At the transition-state theory on rev-vdW-DF2//r2SCAN+rVV10 (no better than guessing on published processes) level, the initial uptake of dimethylbis(methylcyclopentadienyl)hafnium after the inhibitor aniline (100 Pa; a full layer wherever it stays) on bare W(110) versus amorphous SiO2 with 4.1 OH per nm² (precursor at 10 Pa) (remark: this method missed its lab check on sticking probabilities; first steps on ideal surfaces, not a film's selectivity; one patch of a glass that a learned potential made; the slab has a lower form; this approach missed its lab check on selectivity; uptake on W(110) is rough) shows an orders of magnitude by which uptake on W(110) is faster than on SiO₂ at 150 °C of -2.4, an orders of magnitude by which uptake on W(110) is faster than on SiO₂ at 250 °C of -2.1 and an orders of magnitude by which uptake on W(110) is faster than on SiO₂ at 350 °C of -1.9.